First-principles data

compound; system; theory; remark; C_Q(⁷¹Ga) [MHz]
Ga₂O₃ with an amorphous structure; Ga atom (bonded to 4 O at 1.83 to 1.92 Å) (the higher in coupling of 2 such), defect-free, quenched sample 6; HSE06 on r2SCAN geometries; "such values missed their lab check; a learned potential made the glass"; 33.4
amorphous oxide with a metal composition of In:Ga:Zn = 2:3:1; Ga atom (bonded to 4 O at 1.83 to 1.89 Å), defect-free, quenched sample 4; HSE06 on r2SCAN geometries; "such values missed their lab check; a learned potential made the glass"; 12.0